When the neutral H vacancy (site 2 of 2) in Cs<sub>2</sub>PtH<sub>4</sub> [P4<sub>2</sub>/mnm] (28-atom cell, μ<sub>i</sub> = μ<sub>i</sub>(pure element)) is calculated with MACE-MPA-0+D3(BJ) (machine-learned potential), the defect formation energy is 1.4 eV.
We ran rVV10 on the neutral Te vacancy (5-fold site) in β-TeI (supercell of 24 atoms, under iodine-rich conditions) and found that its defect formation energy is 0.4 eV.
When the neutral Cd vacancy (site 2 of 3) in Pb<sub>3</sub>Cd<sub>3</sub>S<sub>5</sub>Se [P1] (24-atom cell, μ<sub>i</sub> = μ<sub>i</sub>(pure element)) is calculated with DFT-LDA (remark: doubtful: it includes the strain energy of another functional's geometry), the defect formation energy is 2.3 eV.
We ran DFT (PBEsol) on a neutral Sc antisite on the Sr site (site 2 of 2) in Sr<sub>3</sub>ScIn<sub>12</sub> [P4/mmm] (32-atom cell, μ<sub>i</sub> = μ<sub>i</sub>(pure element)) and found that its defect formation energy is 0.1 eV.
When a neutral Ir vacancy in Cs2IrF6 [Fm-3m] (36-atom cell, from the pure elements) is calculated with r2SCAN meta-GGA (remark: doubtful: the reference from which the result counts may be unsound), the defect formation energy is 8.5 eV.
When a neutral Se antisite on the Te site in CdZn<sub>2</sub>SeTe<sub>2</sub> [C222] (24-atom cell, μ<sub>i</sub> = μ<sub>i</sub>(pure element)) is calculated with HSE06 hybrid DFT (remark: doubtful: it includes the strain energy of another functional's geometry), the defect formation energy is -0.4 eV.
When a neutral Sr antisite on the I site in KSrBrI<sub>2</sub> [Cmcm] (30-atom cell, μ<sub>i</sub> = μ<sub>i</sub>(pure element)) is calculated with DFT (PBEsol), the defect formation energy is 5.0 eV.
When the neutral Ti vacancy (site 2 of 4) in Ti<sub>2</sub>CuAl [P3m1] (32-atom cell, μ<sub>i</sub> = μ<sub>i</sub>(pure element)) is calculated with DFT (PBEsol), the defect formation energy is 1.7 eV.
We ran DFT (PBEsol) on neutral interstitial B in Ni<sub>2</sub>B [Pnma] (supercell of 24 atoms, under nickel-rich conditions) and found that its defect formation energy is 1.7 eV.
When the neutral Si vacancy (site 2 of 5) in Ge<sub>4</sub>Si<sub>7</sub>C [R3] (24-atom cell, μ<sub>i</sub> = μ<sub>i</sub>(pure element)) is calculated with r2SCAN meta-GGA, the defect formation energy is 2.4 eV.
When the neutral Zr vacancy in Sc<sub>4</sub>ZrCu<sub>5</sub> [P4/mmm] (40-atom cell, μ<sub>i</sub> = μ<sub>i</sub>(pure element)) is calculated with r2SCAN meta-GGA, the defect formation energy is 2.1 eV.
We ran BEEF-vdW on the neutral Ge vacancy (site 1 of 3) in YNi<sub>6</sub>Ge<sub>6</sub> [P-31m] (39-atom cell, μ<sub>i</sub> = μ<sub>i</sub>(pure element)) (remark: doubtful: it includes the strain energy of another functional's geometry) and found that its defect formation energy is 1.1 eV.